{"formula": "Mg7PTe8", "sg": "No. 42", "case": "short dopant–dopant distance", "xc": "HSE06", "shortest P–P distance [angstrom]": 2.433}